[r2SCAN] BaNi2S4 [No. 11]: avg. Bader vol. (Ba) = 25.8 Å3, avg. Bader vol. (Ni) = 13.6 Å3, avg. Bader vol. (S) = 22.4 Å3
[r²SCAN+rVV10] RbNaGe2As2 [P3m1]: avg. Bader vol. (Rb) = 27.6 Å3, avg. Bader vol. (Na) = 10.2 Å3, avg. Bader vol. (Ge) = 27.4 Å3, avg. Bader vol. (As) = 30.9 Å3